| Compound | Case | Theory | Remark | CBM depth below vacuum [eV] |
|---|---|---|---|---|
| Sc2Se2Te | sheet | r²SCAN | - | 4.60 |
| Pb1 S1 Se1 Sn1 | 2D slab | LDA | doubtful: the k-points may have missed a band edge, or a crossing of bands | 3.04 |
| Bi2 Se2 Te1 | 2D slab, strained -0.75% along both in-plane axes | HSE06@PBE | - | 4.58 |
| ScTeCl | sheet, on the lattice of GaTeCl | rSCAN | - | 5.27 |
| Bi2 Se1 Te2 | 2D slab, strained +0.75% along both in-plane axes | PBE+D3 | - | 4.57 |
| InSe | sheet, +1.6% uniaxial strain in its plane, at right angles to a shortest lattice vector, other dimensions held | r²SCAN | - | 4.57 |
| Mo3 S4 Se4 W1 | 2D slab | GGA-PBE | doubtful | 3.52 |
| MoS2 | sheet | HSE06@PBE | - | 3.70 |